Relaxed structures from a DFT study of 4H-SiC (P63mc) with Cd on 2.78% of the C sites (1.3×10²¹ cm⁻³); periodic array of neutral dopants, site beside 4 Si (hexagonal), at the undoped r2SCAN lattice

They can include metastable forms, forms that only their symmetry keeps from distorting, and reference structures, such as a clean host or a free molecule. Many lattices were held, and may come from another functional.

A doped cell (35 C, 1 Cd and 36 Si atoms, net moment 0.2 μB), relaxed in r2SCAN on the undoped crystal's lattice:
72
Lattice="9.2335 0 0 -4.6167 7.9964 0 0 0 10.0772" pbc="T T T"
Si 4.617 2.665 0.02
Cd 0 0 1.811
C 3.117 0.011 1.884
C 6.117 0.011 1.884
C 1.568 2.694 1.884
C 4.617 2.665 1.907
C 7.665 2.694 1.884
C 0 5.331 1.883
C 3.068 5.292 1.884
C 6.166 5.292 1.884
Si 3.079 1.778 2.537
Si 6.154 1.778 2.537
Si -1.541 4.441 2.515
Si 1.541 4.441 2.515
Si 4.617 4.441 2.537
Si 0 7.11 2.515
Si 0 2.088 2.674
Si -2.808 6.952 2.674
Si 2.808 6.952 2.674
C 3.073 1.774 4.43
C 6.16 1.774 4.43
C -1.537 4.444 4.403
C 1.537 4.444 4.403
C 4.617 4.448 4.43
C 0 7.105 4.403
C 0 1.836 4.506
C -3.027 7.078 4.506
C 3.027 7.078 4.506
Si 0 0 4.999
Si 0 5.331 5.039
Si -1.551 2.692 5.071
Si 1.551 2.692 5.071
Si 4.617 2.665 5.05
Si -3.061 5.307 5.071
Si 3.061 5.307 5.071
Si -1.51 7.994 5.071
Si 1.51 7.994 5.071
C 0 0 6.902
C -1.55 2.689 6.928
C 1.55 2.689 6.928
C 4.617 2.665 6.939
C -3.063 5.31 6.928
C 0 5.331 6.929
C 3.063 5.31 6.928
C -1.513 7.994 6.928
C 1.513 7.994 6.928
Si 1.573 0.908 7.492
Si 7.661 0.908 7.492
Si 4.617 6.18 7.492
Si 4.617 0.895 7.583
Si 0 3.555 7.558
Si 3.084 3.551 7.583
Si 6.15 3.551 7.583
Si -1.538 6.219 7.558
Si 1.538 6.219 7.558
C 1.595 0.921 9.343
C 7.639 0.921 9.343
C 4.617 6.155 9.343
C 4.617 0.89 9.47
C 0 3.553 9.454
C 3.079 3.553 9.47
C 6.154 3.553 9.47
C -1.54 6.22 9.454
C 1.54 6.22 9.454
Si 0 0 9.66
Si 3.07 0.002 10.066
Si 6.163 0.002 10.066
Si 1.537 2.658 10.066
Si 7.697 2.658 10.066
Si 0 5.331 10.075
Si 3.083 5.337 10.066
Si 6.15 5.337 10.066

A doped cell (35 C, 1 Cd and 36 Si atoms), relaxed in r2SCAN on the undoped crystal's lattice:
72
Lattice="9.2335 0 0 -4.6167 7.9964 0 0 0 10.0772" pbc="T T T"
Si 3.078 0.006 0.014
Si -1.539 2.665 0.005
Si 1.544 2.662 0.014
Si 4.612 2.662 0.014
Si -3.079 5.331 0.005
Si 0.001 5.331 0.005
C 0.062 0.036 1.781
C 6.093 0.036 1.781
C 3.078 5.259 1.781
C 1.538 2.666 1.894
C 4.618 2.666 1.894
C 7.695 2.662 1.898
C 0.003 5.333 1.898
C 6.152 5.333 1.898
C -1.539 7.995 1.894
Si 3.078 7.108 2.079
Si 0.006 1.766 2.506
Si 3.078 1.777 2.515
Si 6.15 1.766 2.506
Si -1.539 4.442 2.526
Si 1.551 4.443 2.506
Si 4.605 4.443 2.506
Si -3.084 7.118 2.506
Si 0.006 7.118 2.506
Cd 3.078 7.108 4.324
C 0.014 1.812 4.409
C 3.078 1.777 4.411
C 6.141 1.812 4.409
C -1.539 4.442 4.418
C 1.516 4.413 4.409
C 4.639 4.413 4.409
C -3.041 7.103 4.409
C -0.037 7.103 4.409
Si 3.078 0.007 5.044
Si -1.539 2.666 5.041
Si 1.545 2.662 5.044
Si 4.611 2.662 5.044
Si -3.077 5.33 5.041
Si -0.001 5.33 5.041
Si 0.278 0.161 5.208
Si 5.878 0.161 5.208
Si 3.078 5.01 5.208
C 3.078 0 6.929
C -1.539 2.667 6.925
C 1.539 2.666 6.929
C 4.617 2.666 6.929
C -3.077 5.33 6.925
C -0.001 5.33 6.925
C 0.041 0.024 7.03
C 6.115 0.024 7.03
C 3.078 5.284 7.03
Si 1.573 0.908 7.601
Si 4.583 0.908 7.601
Si 7.695 0.902 7.572
Si 3.078 3.515 7.601
Si 0.001 3.553 7.564
Si 6.154 3.553 7.564
Si -1.539 6.221 7.564
Si 1.528 6.213 7.572
Si 4.628 6.213 7.572
C 7.695 0.898 9.445
C 1.531 6.215 9.445
C 4.625 6.215 9.445
C 1.574 0.909 9.452
C 4.582 0.909 9.452
C 3.078 3.514 9.452
C 0.002 3.553 9.459
C 6.153 3.553 9.459
C -1.539 6.222 9.459
Si 0.031 0.018 10.018
Si 6.124 0.018 10.018
Si 3.078 5.295 10.018
